(0001) facet of LaF<sub>3</sub>, reaction La* + 3 F* + PMe3(g) → La vacancy + LaF3(PMe3)(g) at a top La atom (originally bonded to 9 F), surface area of 1.33 nm² per cell | r²SCAN+rVV10 (remark: not checked against measurements) | net reaction energy per atom removed: 5.42 eV
β-ZrF<sub>4</sub>(100) slab, reaction Zr* + 4 F* + 3 SiI4(g) → Zr vacancy + ZrFI3(g) + 3 SiFI3(g) at a top Zr atom (originally bonded to 6 F), surface area of 1.54 nm² per cell | r²SCAN+rVV10 (remark: this method missed its lab check on which materials etch) | net reaction energy per atom removed: 2.62 eV
solid MgCl<sub>2</sub> in R-3m, etch reaction MgCl2(s) + NH3(g) → MgCl(NH2)(g) + HCl(g) | ωB97M-V//r²SCAN+rVV10 (remark: only r2SCAN+rVV10 has a lab check's verdict) | net reaction energy per atom removed: 4.17 eV
a-Al<sub>2</sub>O<sub>3</sub> surface, F surface density 7.2 nm⁻², reaction Al* + 3 F* + 3 HCOOH(g) → Al vacancy + Al(HCOO)3(g) + 3 HF(g) at a top Al atom (originally bonded to 2 O and 2 F), surface area of 1.11 nm² per cell | r²SCAN+rVV10 (remark: this method missed its lab check on which materials etch; one patch of a glass that a learned potential made; the surface is metastable, as it has a lower form) | net reaction energy per atom removed: 3.11 eV
fluorinated wz-ZnO(10-10), 11.9 F nm⁻², reaction Zn* + 2 F* + 2 NH3(g) → Zn vacancy + Zn(NH2)2(g) + 2 HF(g) at a top Zn atom (originally bonded to 4 F and 1 O), surface area of 1.34 nm² per cell | RPBE//r²SCAN+rVV10 (remark: r2SCAN+rVV10 missed its lab check on which materials etch; the surface is metastable, as it has a lower form) | net reaction energy per atom removed: 2.50 eV
β-ZrF<sub>4</sub>(-111) slab, reaction Zr* + 4 F* + 4 HCl(g) → Zr vacancy + ZrCl4(g) + 4 HF(g) at a top Zr atom (originally bonded to 6 F), surface area of 1.80 nm² per cell | r²SCAN+rVV10 (remark: this method missed its lab check on which materials etch) | net reaction energy per atom removed: 3.53 eV
amorphous HfF4, reaction Hf* + 4 F* + CH3OH(g) → Hf vacancy + HfF3(OCH3)(g) + HF(g) at a top Hf atom (originally bonded to 6 F), 1.39 nm² cell | r²SCAN+rVV10 (remark: this method missed its lab check on which materials etch; one site of one small amorphous model) | net reaction energy per atom removed: 3.36 eV
solid ZnCl<sub>2</sub> in Pna21, etch reaction ZnCl2(s) + CH3CN(g) → ZnCl2(CH3CN)(g) | r²SCAN+rVV10 | net reaction energy per atom removed: 0.93 eV